Relaxed structures from a DFT study of these cases:
- an O vacancy with added 2 F near the interface of orthorhombic Hf0.5Zr0.5O2(100) on amorphous SiO2
- an O vacancy near the interface of orthorhombic Hf0.5Zr0.5O2(100) on amorphous SiO2

They can include metastable forms and reference structures, such as a clean host or a free molecule. Learned potentials proposed many of the starting structures, and made any amorphous part.

A periodic cell (F2Hf25O173Si37Zr25), relaxed in r2SCAN:
262
Lattice="11.3069 0 0 0.0483 11.343 0 0 0 25.8547" pbc="T T T"
O 11.186 10.263 0.052
O 6.704 1.082 0.224
O 2.879 5.989 0.164
O 4.963 7.632 0.208
O 7.279 8.837 0.216
O 9.294 1.91 0.324
O 0.358 6.781 0.291
O 4.85 4.103 0.422
O 2.455 10.899 0.368
Hf 1.096 4.975 0.947
Zr 2.42 1.851 0.954
Zr 9.112 4.141 0.974
Hf 3.566 9.261 0.997
Zr 11.297 8.595 1.194
Zr 4.65 5.835 1.304
Zr 6.832 10.673 1.279
Hf 5.902 2.793 1.406
Hf 8.233 7.407 1.382
Hf 10.467 0.621 1.451
O 8.8 10.759 1.74
O 4.24 1.61 1.787
O 10.919 3.706 1.845
O 6.609 6.198 1.848
O 1.876 8.455 1.854
O 2.033 3.434 2.437
O 5.298 10.109 2.388
O 0.943 1.111 2.471
O 7.696 3.339 2.464
O 8.907 5.632 2.585
O 4.174 7.933 2.638
O 9.898 7.948 2.552
O 3.208 5.612 2.673
O 11.045 10.249 2.696
O 6.479 1.038 2.772
O 0.704 6.17 2.923
O 7.473 8.724 2.927
O 5.292 4.066 3.017
O 9.799 1.631 3.126
O 3.006 10.757 3.067
Zr 4.588 0.533 3.63
Zr 0.272 2.878 3.629
Zr 2.436 7.367 3.616
Zr 7.075 5.147 3.665
Zr 9.274 9.727 3.724
Hf 7.956 1.84 4.034
Hf 3.433 4.117 4.036
Hf 10.32 6.335 4.019
Hf 5.651 8.629 3.955
Hf 1.258 10.916 4.001
O 3.507 2.029 4.471
O 10.347 4.275 4.516
O 5.832 6.572 4.457
O 1.248 8.822 4.493
O 8.102 11.128 4.524
O 5.081 10.375 5.038
O 0.523 1.324 5.065
O 7.308 3.595 5.077
O 2.763 5.861 5.132
O 9.586 8.13 5.053
O 1.688 3.601 5.236
O 8.485 5.869 5.219
O 6.203 1.332 5.35
O 3.954 8.128 5.257
O 10.729 10.422 5.291
O 4.696 4.298 5.721
O 0.191 6.559 5.722
O 6.979 8.847 5.658
O 2.48 11.125 5.742
O 9.185 2.052 5.771
Zr 2.329 1.851 6.305
Zr 9.133 4.124 6.306
Zr 4.598 6.393 6.286
Zr 0.092 8.676 6.286
Zr 6.879 10.929 6.297
Hf 10.395 0.68 6.637
Hf 8.145 7.476 6.592
Hf 3.669 9.73 6.622
Hf 5.888 2.923 6.669
Hf 1.388 5.188 6.666
O 6.458 6.275 7.1
O 1.952 8.592 7.12
O 4.157 1.784 7.193
O 10.976 4.017 7.172
O 8.713 10.878 7.157
O 9.915 8.011 7.646
O 0.86 1.191 7.665
O 7.662 3.478 7.728
O 3.175 5.714 7.703
O 5.423 10.291 7.671
O 8.811 5.744 7.843
O 2.025 3.452 7.93
O 4.309 8.035 7.867
O 11.065 10.284 7.869
O 6.544 1.226 7.975
O 0.784 6.33 8.348
O 7.54 8.62 8.315
O 9.799 1.789 8.444
O 5.278 4.013 8.417
O 3.073 10.858 8.4
Zr 6.988 5.269 8.914
Zr 2.53 7.518 8.885
Zr 9.227 9.819 8.913
Zr 4.775 0.691 8.977
Zr 0.212 2.956 8.974
Hf 10.237 6.501 9.182
Hf 1.232 10.93 9.196
Hf 3.46 4.119 9.333
Hf 5.738 8.774 9.294
Hf 7.966 1.965 9.353
O 5.751 6.674 9.675
O 1.235 8.872 9.655
O 10.334 4.427 9.806
O 8.166 11.293 9.871
O 3.543 2.034 9.974
O 0.615 1.31 10.241
O 9.646 8.24 10.244
O 2.792 5.911 10.25
O 5.174 10.518 10.28
O 7.355 3.755 10.411
O 8.459 6.046 10.415
O 10.71 10.503 10.439
O 3.934 8.272 10.541
O 6.2 1.522 10.634
O 1.642 3.65 10.588
O 7.055 8.992 10.949
O 4.704 4.353 11.044
O 0.055 6.652 10.998
O 9.22 2.245 11.166
O 2.288 10.936 11.164
Zr 4.543 6.476 11.438
Zr 2.254 1.673 11.542
Zr 9.096 4.339 11.501
Zr 0.18 8.762 11.465
Zr 6.822 11.023 11.668
Hf 10.185 0.552 11.823
Hf 1.329 5.402 11.809
Hf 8.304 7.634 11.854
Hf 5.966 3.097 12.096
O 6.465 6.448 12.165
O 1.888 8.301 12.273
Hf 3.424 9.583 12.29
O 10.964 4.103 12.457
O 8.575 11.159 12.524
O 3.11 5.904 12.821
O 3.596 1.112 12.934
O 0.39 1.647 12.859
O 9.955 8.283 12.905
O 8.853 5.878 13.019
O 2.083 3.429 13.148
O 11.081 10.416 13.051
O 5.229 10.454 13.085
O 6.199 1.322 13.156
O 7.519 3.874 13.191
O 4.696 7.836 13.169
Si 0.462 3.137 13.447
O 7.363 8.368 13.548
O 4.683 3.519 13.611
Si 6.176 7.32 13.577
O 0.899 5.963 13.736
Si 4.886 0.572 13.775
Si 7.856 5.201 14.134
Si 10.424 9.329 14.081
O 2.755 9.941 14.156
Si 2.377 6.203 14.303
Si 3.284 3.602 14.359
O 6.553 6.096 14.621
O 0.393 8.713 14.844
F 10.037 1.812 14.855
F 0.311 3.571 14.929
O 2.981 4.965 15.16
O 2.666 7.512 15.174
Si 1.967 8.976 15.167
O 9.293 9.618 15.208
O 4.784 0.703 15.399
O 2.885 2.41 15.392
O 8.699 4.905 15.478
O 0.184 0.085 16.029
Si 10.619 1.4 16.289
Si 4.076 1.852 16.33
O 9.487 7.286 16.383
O 5.035 3.168 16.514
Si 9.384 5.713 16.716
Si 9.259 8.87 16.666
O 1.895 9.545 16.703
O 9.259 1.094 17.085
O 0.184 2.472 17.133
O 10.768 4.97 17.093
Si 0.587 10.347 17.206
O 7.444 3.003 17.399
O 7.838 9.092 17.473
O 10.549 9.451 17.484
O 3.6 1.408 17.822
Si 5.98 3.574 17.756
Si 8.527 2.081 18.138
Si 10.979 3.697 18.081
O 6.049 5.152 18.136
O 8.581 5.54 18.088
O 0.92 11.217 18.535
O 9.646 3.067 18.787
Si 7.076 8.849 18.917
O 5.441 2.762 19.038
Si 7.301 5.764 19.004
O 7.78 1.094 19.157
O 5.451 8.978 19.157
Si 4.168 1.814 19.31
O 0.67 4.167 19.256
O 7.314 7.324 19.349
O 1.159 6.799 19.631
O 10.018 11.203 19.907
O 7.75 9.881 19.959
Si 0.27 10.873 19.978
O 4.642 0.484 20.075
O 0.499 9.297 20.135
Si 8.448 11.316 20.144
Si 1.119 5.314 20.295
O 3.045 8.576 20.314
O 3.21 2.591 20.381
O 7.432 4.959 20.389
Si 1.502 8.117 20.527
Si 4.645 8.695 20.564
O 2.617 5.05 20.822
O 0.859 0.386 21.173
O 5.043 4.264 21.214
O 5.179 7.369 21.336
Si 3.515 3.851 21.396
O 8.143 0.551 21.606
O 0.188 5.381 21.635
O 4.957 9.866 21.646
Si 4.624 0.102 21.656
Si 6.561 4.495 21.666
O 1.098 7.797 22.063
O 7.222 3.106 22.152
O 3.203 0.4 22.311
O 5.724 0.956 22.481
Si 7.234 1.53 22.482
Si 1.635 0.617 22.559
O 6.496 5.661 22.801
Si 0.466 6.491 22.802
Si 5.474 6.929 22.873
O 3.289 3.652 22.994
O 1.336 2.094 23.153
O 4.102 6.593 23.646
O 10.416 6.697 23.655
O 6.187 8.135 23.722
O 1.22 10.885 23.69
O 8.019 1.406 23.884
O 1.624 6.109 23.852
Si 2.454 2.827 24.117
Si 2.83 6.881 24.64
O 3.276 1.718 24.944
O 2.681 8.424 25.111
Si 5.9 8.648 25.215
Si 10.201 6.434 25.258
Si 1.137 11.089 25.275
Si 7.896 1.927 25.364
O 1.847 3.574 25.48
O 10.685 4.79 25.538
O 5.223 10.077 25.586
O 7.41 3.431 25.701
O 0.589 1.215 25.795
O 8.644 5.903 25.809
O 9.7 7.982 25.837

A periodic cell (F2Hf25O173Si37Zr25), relaxed in r2SCAN:
262
Lattice="11.3069 0 0 0.0483 11.343 0 0 0 25.8547" pbc="T T T"
O 9.708 7.993 0.033
O 2.878 6.038 0.06
O 11.226 10.253 0.097
O 6.729 1.092 0.181
O 4.981 7.673 0.236
O 9.316 1.883 0.279
O 0.398 6.814 0.25
O 7.297 8.857 0.266
O 4.874 4.126 0.389
O 2.489 10.96 0.396
Zr 2.43 1.862 0.949
Zr 9.133 4.14 0.943
Hf 1.129 5.02 0.956
Hf 3.596 9.332 1.076
Zr 11.31 8.578 1.239
Zr 4.635 5.86 1.259
Zr 6.846 10.71 1.28
Hf 5.909 2.795 1.361
Hf 8.232 7.396 1.403
Hf 10.47 0.607 1.451
O 4.255 1.607 1.784
O 10.939 3.716 1.82
O 6.594 6.186 1.842
O 8.805 10.748 1.754
O 1.902 8.46 1.859
O 7.69 3.328 2.424
O 2.031 3.402 2.446
O 5.328 10.088 2.403
O 0.947 1.085 2.47
O 3.147 5.583 2.582
O 8.9 5.613 2.58
O 9.898 7.929 2.582
O 6.487 1.029 2.747
O 4.184 7.904 2.665
O 11.037 10.236 2.716
O 0.682 6.185 2.9
O 5.278 4.053 2.994
O 7.487 8.67 2.977
O 3.026 10.719 3.044
O 9.794 1.637 3.104
Zr 4.608 0.517 3.636
Zr 0.265 2.853 3.616
Zr 7.063 5.122 3.646
Zr 2.437 7.345 3.62
Zr 9.272 9.696 3.746
Hf 7.953 1.821 4.018
Hf 3.425 4.089 3.994
Hf 10.303 6.309 4.026
Hf 5.662 8.593 3.976
Hf 1.269 10.886 3.996
O 3.501 2 4.455
O 10.341 4.25 4.509
O 5.826 6.532 4.466
O 1.252 8.792 4.496
O 8.096 11.108 4.527
O 0.513 1.285 5.043
O 5.075 10.339 5.044
O 7.298 3.56 5.052
O 2.766 5.816 5.087
O 9.578 8.093 5.081
O 1.68 3.563 5.221
O 8.476 5.833 5.226
O 6.178 1.298 5.319
O 3.951 8.084 5.276
O 10.731 10.377 5.293
O 4.682 4.254 5.703
O 0.199 6.525 5.712
O 6.972 8.807 5.688
O 2.487 11.082 5.727
O 9.174 2.014 5.754
Zr 2.316 1.81 6.291
Zr 9.116 4.083 6.303
Zr 4.588 6.34 6.286
Zr 0.082 8.632 6.295
Zr 6.861 10.896 6.301
Hf 10.373 0.631 6.623
Hf 1.371 5.134 6.649
Hf 8.135 7.427 6.615
Hf 3.659 9.678 6.635
Hf 5.861 2.88 6.651
O 6.443 6.228 7.11
O 1.935 8.552 7.136
O 4.142 1.734 7.191
O 10.961 3.972 7.159
O 8.695 10.813 7.164
O 0.842 1.129 7.619
O 7.635 3.425 7.706
O 3.148 5.66 7.677
O 9.911 7.948 7.674
O 5.419 10.222 7.685
O 6.522 1.156 7.94
O 2.011 3.392 7.919
O 8.796 5.686 7.865
O 4.281 7.978 7.893
O 11.043 10.221 7.866
O 0.759 6.26 8.345
O 9.782 1.736 8.405
O 5.256 3.966 8.4
O 7.528 8.539 8.354
O 3.064 10.813 8.39
Zr 6.955 5.213 8.923
Zr 2.505 7.426 8.897
Zr 9.227 9.742 8.924
Zr 4.758 0.628 8.973
Zr 0.202 2.884 8.953
Hf 10.229 6.431 9.217
Hf 1.218 10.857 9.18
Hf 7.944 1.895 9.312
Hf 3.443 4.045 9.337
Hf 5.717 8.69 9.315
O 5.702 6.607 9.691
O 1.213 8.779 9.672
O 10.341 4.362 9.833
O 8.151 11.21 9.875
O 3.572 1.976 9.995
O 0.651 1.249 10.156
O 2.757 5.821 10.246
O 9.628 8.166 10.298
O 5.122 10.439 10.309
O 7.323 3.672 10.379
O 8.444 5.963 10.439
O 10.694 10.44 10.443
O 6.187 1.437 10.598
O 1.642 3.54 10.576
O 3.89 8.211 10.597
O 4.699 4.307 11.029
O 0.082 6.574 11.028
O 7.02 8.886 10.986
O 9.176 2.138 11.056
O 2.232 10.835 11.107
Zr 9.047 4.224 11.498
Zr 4.478 6.399 11.47
Zr 0.195 8.696 11.476
Zr 2.213 1.588 11.558
Zr 6.795 10.929 11.65
Hf 10.071 0.473 11.823
Hf 1.218 5.18 11.843
Hf 8.285 7.531 11.889
Hf 5.89 2.986 12.058
O 6.436 6.368 12.157
Hf 3.432 9.608 12.262
O 10.902 3.923 12.447
O 1.865 8.362 12.414
O 8.537 10.948 12.55
O 0.453 1.354 12.704
O 2.998 5.746 12.8
O 3.534 0.715 12.91
O 8.809 5.739 13.028
O 10.012 8.105 13
O 11.049 10.31 13.043
O 6.136 1.198 13.109
O 5.31 10.27 13.116
O 1.867 3.188 13.194
O 7.406 3.769 13.174
O 4.649 7.672 13.231
Si 0.048 2.735 13.478
O 4.467 3.243 13.483
F 9.783 2.094 13.648
Si 6.144 7.189 13.594
O 7.363 8.208 13.609
Si 4.885 0.388 13.78
O 0.786 5.818 13.769
Si 10.343 9.285 14.049
Si 7.797 5.064 14.132
Si 3.096 3.352 14.312
Si 2.282 5.969 14.289
O 2.936 9.813 14.28
O 6.492 5.945 14.623
F 0.181 3.05 15.009
O 2.892 4.734 15.131
O 0.39 8.981 15.091
O 2.585 7.273 15.169
Si 2.177 8.803 15.203
O 9.235 9.588 15.181
O 4.832 0.558 15.405
O 2.897 2.198 15.431
O 8.647 4.788 15.481
O 0.564 0.028 16.296
Si 4.142 1.725 16.332
O 9.385 7.215 16.276
O 5.148 3.006 16.489
Si 9.1 8.777 16.599
Si 0.467 9.8 16.632
Si 9.389 5.631 16.654
O 9.777 1.395 16.814
O 1.967 9.216 16.798
O 10.838 4.966 16.939
Si 0.017 1.194 17.279
O 7.583 2.837 17.348
O 0.748 2.627 17.41
O 7.706 9.06 17.384
O 10.439 9.342 17.417
Si 6.121 3.409 17.712
O 3.676 1.344 17.855
Si 8.84 2.062 17.957
Si 11.178 3.836 18.063
O 6.18 4.994 18.056
O 8.693 5.515 18.095
O 9.836 3.124 18.69
O 0.115 0.557 18.753
O 8.334 0.852 18.883
Si 7.355 5.701 18.949
Si 6.973 8.816 18.854
O 5.596 2.644 19.035
O 7.217 7.273 19.188
O 5.374 8.994 19.171
Si 4.238 1.818 19.328
O 0.69 4.484 19.264
O 1.318 7.028 19.622
O 0.899 9.643 19.707
O 7.672 9.84 19.87
Si 0.155 11.02 20.084
Si 8.471 11.205 20.147
O 4.643 0.505 20.151
O 3.286 2.689 20.333
Si 1.196 5.562 20.316
O 7.485 5.002 20.389
Si 1.542 8.386 20.479
O 9.954 10.738 20.525
O 3.117 8.695 20.6
Si 4.72 8.782 20.668
O 2.652 5.159 20.86
O 5.081 4.359 21.179
O 0.831 0.474 21.259
O 7.831 0.687 21.369
Si 3.552 3.938 21.38
O 5.309 7.448 21.367
O 0.205 5.676 21.594
Si 4.64 0.155 21.738
Si 6.592 4.574 21.667
O 5.127 9.952 21.722
O 0.768 8.198 21.905
O 7.219 3.194 22.201
O 3.185 0.354 22.342
Si 7.159 1.614 22.469
Si 1.639 0.647 22.624
O 5.629 1.109 22.594
Si 0.394 6.826 22.733
O 6.549 5.716 22.821
Si 5.551 6.997 22.907
O 3.323 3.704 22.976
O 1.383 2.134 23.2
O 1.655 6.517 23.672
O 4.162 6.688 23.653
O 10.384 6.826 23.663
O 1.216 10.9 23.73
O 8.043 1.389 23.807
O 6.263 8.186 23.771
Si 2.514 2.882 24.129
Si 2.87 7.037 24.609
O 3.338 1.777 24.955
O 2.76 8.556 25.143
Si 7.928 1.919 25.303
Si 10.213 6.47 25.255
Si 5.924 8.687 25.255
Si 1.159 11.093 25.313
O 1.879 3.618 25.484
O 10.71 4.832 25.52
O 7.449 3.426 25.642
O 5.257 10.121 25.619
O 0.6 1.225 25.803
O 8.656 5.915 25.803

A periodic cell (F2Hf25O173Si37Zr25), relaxed in r2SCAN:
262
Lattice="11.3069 0 0 0.0483 11.343 0 0 0 25.8547" pbc="T T T"
O 9.679 7.998 0.012
O 11.181 10.275 0.029
O 6.733 1.061 0.131
O 2.872 6.009 0.18
O 4.936 7.647 0.23
O 9.308 1.87 0.255
O 0.334 6.783 0.326
O 7.257 8.839 0.252
O 4.887 4.123 0.382
O 2.441 10.921 0.369
Zr 9.106 4.119 0.931
Hf 1.085 4.972 0.943
Zr 2.418 1.844 0.955
Hf 3.553 9.307 1.071
Zr 11.291 8.614 1.194
Hf 5.912 2.776 1.338
Zr 4.646 5.833 1.305
Zr 6.833 10.698 1.266
Hf 10.46 0.615 1.431
Hf 8.228 7.403 1.405
O 8.797 10.739 1.732
O 4.254 1.597 1.766
O 10.911 3.679 1.808
O 6.595 6.202 1.852
O 1.858 8.447 1.879
O 7.685 3.322 2.406
O 2.024 3.419 2.429
O 5.32 10.087 2.398
O 0.936 1.093 2.454
O 8.896 5.61 2.574
O 9.913 7.929 2.563
O 6.485 1.026 2.727
O 3.21 5.59 2.674
O 4.156 7.923 2.66
O 11.034 10.242 2.684
O 0.7 6.117 2.931
O 5.286 4.034 2.983
O 7.484 8.677 2.964
O 3.01 10.727 3.016
O 9.781 1.623 3.097
Zr 4.601 0.515 3.617
Zr 0.258 2.86 3.614
Zr 7.059 5.12 3.646
Zr 2.419 7.332 3.625
Zr 9.268 9.701 3.727
Hf 7.946 1.819 4.012
Hf 3.428 4.083 4.022
Hf 10.305 6.303 4.014
Hf 5.648 8.595 3.962
Hf 1.258 10.889 3.981
O 3.489 1.991 4.444
O 10.324 4.241 4.502
O 5.818 6.534 4.459
O 1.238 8.8 4.493
O 8.086 11.107 4.517
O 0.503 1.289 5.024
O 7.291 3.56 5.049
O 5.06 10.343 5.027
O 2.749 5.82 5.13
O 9.566 8.098 5.059
O 1.675 3.563 5.225
O 8.467 5.835 5.217
O 6.172 1.301 5.321
O 3.94 8.089 5.262
O 10.712 10.388 5.271
O 9.161 2.02 5.749
O 4.684 4.258 5.707
O 0.183 6.527 5.712
O 6.958 8.816 5.672
O 2.472 11.088 5.711
Zr 2.301 1.81 6.288
Zr 9.102 4.089 6.3
Zr 4.569 6.355 6.288
Zr 0.071 8.639 6.278
Zr 6.848 10.898 6.291
Hf 10.362 0.64 6.612
Hf 8.12 7.433 6.597
Hf 3.647 9.689 6.616
Hf 5.856 2.884 6.66
Hf 1.363 5.143 6.662
O 6.426 6.237 7.104
O 1.925 8.563 7.124
O 4.133 1.745 7.182
O 10.948 3.982 7.153
O 8.677 10.838 7.169
O 0.822 1.138 7.597
O 9.89 7.961 7.649
O 7.621 3.439 7.713
O 3.146 5.665 7.703
O 5.399 10.243 7.661
O 8.771 5.701 7.849
O 11.033 10.228 7.836
O 1.992 3.401 7.934
O 4.274 7.991 7.868
O 6.525 1.163 7.968
O 0.747 6.272 8.341
O 7.509 8.573 8.328
O 9.765 1.756 8.409
O 5.234 3.959 8.415
O 3.056 10.831 8.377
Zr 6.929 5.232 8.92
Zr 2.499 7.453 8.891
Zr 9.216 9.75 8.896
Zr 4.74 0.661 8.971
Zr 0.17 2.904 8.955
Hf 10.207 6.434 9.194
Hf 1.214 10.851 9.16
Hf 7.933 1.934 9.342
Hf 5.695 8.72 9.296
Hf 3.416 4.066 9.354
O 1.194 8.787 9.647
O 5.689 6.631 9.687
O 10.282 4.37 9.806
O 3.546 1.991 10.024
O 8.265 11.278 9.973
O 0.65 1.25 10.114
O 2.727 5.856 10.266
O 9.595 8.172 10.25
O 5.144 10.48 10.262
O 7.288 3.705 10.402
O 8.403 5.986 10.423
O 10.7 10.413 10.385
O 6.184 1.466 10.619
O 1.617 3.573 10.614
O 3.883 8.243 10.558
O 4.664 4.348 11.038
O 11.332 6.573 11.008
O 7.01 8.952 10.953
O 9.172 2.207 11.102
O 2.22 10.847 11.125
Zr 2.159 1.585 11.549
Zr 9.014 4.28 11.504
Zr 4.443 6.45 11.466
Zr 0.143 8.687 11.454
Hf 9.955 0.413 11.71
Zr 6.727 10.967 11.681
Hf 1.24 5.277 11.858
Hf 8.236 7.571 11.856
Hf 5.852 3.048 12.081
O 6.38 6.42 12.169
O 1.837 8.262 12.314
Hf 3.337 9.574 12.349
O 10.909 4.059 12.411
O 0.279 1.422 12.625
O 8.442 11.077 12.617
O 3.013 5.802 12.862
O 9.912 8.157 12.908
O 3.427 0.846 12.986
O 8.764 5.793 13.02
O 10.971 10.32 12.977
O 6.052 1.272 13.122
O 5.204 10.36 13.124
O 7.334 3.849 13.223
O 4.605 7.774 13.208
O 1.757 3.232 13.272
Si 0.017 2.824 13.366
O 4.395 3.327 13.497
Si 6.098 7.279 13.587
O 7.305 8.305 13.558
Si 4.795 0.478 13.795
F 9.761 2.508 13.801
O 0.782 5.866 13.789
Si 10.352 9.254 14.04
Si 7.758 5.159 14.15
O 2.721 9.838 14.248
Si 3.047 3.44 14.347
Si 2.265 6.087 14.343
O 6.46 6.056 14.637
O 0.318 8.713 14.869
F 0.311 2.673 15.091
O 2.829 4.811 15.175
O 2.544 7.388 15.238
Si 1.895 8.877 15.224
O 9.22 9.578 15.154
O 4.786 0.656 15.422
O 2.85 2.294 15.489
O 8.64 4.948 15.496
O 0.437 0.228 16.043
Si 11.245 1.689 16.404
Si 4.117 1.816 16.365
O 9.534 7.298 16.445
O 9.653 1.708 16.536
O 5.076 3.134 16.533
Si 9.219 8.887 16.629
Si 9.401 5.711 16.713
O 1.807 9.455 16.769
O 10.788 4.896 17
Si 0.568 10.387 17.205
O 7.525 3.017 17.304
O 7.795 9.096 17.422
O 10.453 9.617 17.424
O 0.655 2.6 17.499
Si 6.067 3.54 17.745
Si 8.755 2.151 17.826
O 3.685 1.388 17.878
O 6.142 5.112 18.15
O 8.679 5.533 18.137
Si 11.088 3.807 18.178
O 0.815 11.295 18.528
O 8.221 0.835 18.572
O 9.751 3.055 18.74
Si 7.093 8.883 18.896
O 5.603 2.697 19.045
Si 7.368 5.776 19.02
O 5.484 9.039 19.188
Si 4.271 1.828 19.345
O 7.33 7.349 19.304
O 0.63 4.399 19.372
O 1.333 6.928 19.725
O 7.817 9.935 19.891
Si 8.463 0.043 19.963
Si 0.314 10.94 20.03
O 4.704 0.507 20.143
O 0.562 9.367 20.12
O 10.072 11.234 20.218
O 3.321 2.657 20.384
O 7.503 5.041 20.443
Si 1.181 5.47 20.412
O 3.11 8.78 20.441
Si 1.589 8.256 20.619
Si 4.721 8.796 20.623
O 2.639 5.082 20.943
O 1.035 0.458 21.134
O 7.903 0.941 21.159
O 5.1 4.365 21.183
Si 3.595 3.897 21.432
O 5.193 7.431 21.358
Si 4.705 0.148 21.729
Si 6.594 4.615 21.708
O 0.19 5.56 21.687
O 5.133 9.932 21.708
O 1.126 7.956 22.145
O 7.222 3.261 22.295
O 3.28 0.375 22.391
Si 7.235 1.662 22.413
Si 1.716 0.655 22.573
O 5.744 1.065 22.557
O 6.503 5.766 22.844
Si 0.47 6.644 22.865
Si 5.464 7.012 22.906
O 3.421 3.66 23.03
O 1.43 2.143 23.141
O 4.087 6.664 23.66
O 10.409 6.808 23.695
O 1.218 10.929 23.671
O 8.107 1.368 23.751
O 6.169 8.213 23.753
O 1.619 6.192 23.887
Si 2.536 2.855 24.135
Si 2.832 6.942 24.684
O 3.323 1.729 24.966
O 2.658 8.475 25.161
Si 7.934 1.891 25.253
Si 10.187 6.455 25.279
Si 5.873 8.674 25.258
Si 1.134 11.105 25.262
O 1.884 3.591 25.478
O 10.683 4.803 25.508
O 7.445 3.397 25.605
O 5.2 10.102 25.628
O 0.592 1.234 25.777
O 8.637 5.906 25.811
